First-principles data

Compound	Space group	Method	Volume per atom [Å^3/atom]
hexagonal Y$_{2}$STe$_{2}$	P$\bar{6}$m2, no. 187	DFT-r2SCAN	34.0